First-principles data

* HfZrO4 [Pc], Mg on Hf's site next to interstitial H, net spin 1 μB at charge 0 and 0 μB at charge -1, in a metastable form at charge -1: HSE (remark: one charge is never the lowest (negative U); such barriers missed their lab check, and real ones can be far lower) Eb,n (classical, CC diagram, q = 0 before capture) 2.02 eV
* β-gallium oxide, substitutional strontium impurity at the gallium site, on the Ga site with 6 O neighbours at a mean 2.00 Å, net spin 1 μB at charge +2 and 2 μB at charge +1: HISS (remark: the same atoms are lower as another defect; the spin is unsure; may be a broken-symmetry spin state; the host also self-traps holes; such barriers missed their lab check, and real ones can be far lower) classical hole-capture energy barrier from the crossing of the configuration-coordinate curves, initial charge +1 0.07 eV, Marcus barrier for hole capture in charge state +1 0.08 eV
* monoclinic hafnium oxide [P2₁/c, no. 14], defect pair of a missing oxygen atom and a substitutional calcium impurity at the hafnium site, on the O site with 3 Hf neighbours at a mean 2.08 Å, net spin 0 μB at charge +2 and 1 μB at charge +1, in a metastable form at charge +1: DD-r²SCAN (remark: one charge is never the lowest (negative U); from an extrapolated curve; such barriers missed their lab check, and real ones can be far lower) Eb,n (classical, CC diagram, q = +2 before capture) 0.29 eV
* diamond cubic Si [Fd-3m], Pt on Si's site next to interstitial C, net spin 1 μB at charge +1 and 0 μB at charge 0, in a metastable form at charge 0: HISS (remark: the same atoms are lower as another defect; a lower electronic state was found; from an extrapolated curve; such barriers missed their lab check, and real ones can be far lower) Eb,n (classical, CC diagram, q = +1 before capture) 1.17 eV
* aluminum nitride, substitutional cobalt impurity at the aluminum site, net spin 3 μB at charge -1 and 2 μB at charge -2: r²SCAN (remark: a real capture probably passes through an excited state; such barriers missed their lab check, and real ones can be far lower) Eb,n (classical, CC diagram, q = -1 before capture) 0.08 eV, Marcus barrier for electron capture in charge state -1 0.08 eV
* 4H-silicon carbide [P6₃mc, no. 186], defect pair of a missing carbon atom and a substitutional vanadium impurity at the silicon site, on the hexagonal site of C and the hexagonal site of Si, net spin 1 μB at charge 0 and 0 μB at charge -1: r²SCAN (remark: the spin is unsure; from an extrapolated curve; such barriers missed their lab check, and real ones can be far lower) classical hole-capture energy barrier from the crossing of the configuration-coordinate curves, initial charge -1 0.47 eV
* alpha-quartz silica, defect pair of the hydrogen interstitial and a missing oxygen atom, net spin 1 μB at charge 0 and 0 μB at charge -1, in a metastable form at charge 0: HISS (remark: one charge is never the lowest (negative U); one vibration describes it poorly; such barriers missed their lab check, and real ones can be far lower) Eb,n (classical, CC diagram, q = 0 before capture) 0.03 eV, Marcus barrier for electron capture in charge state 0 0.02 eV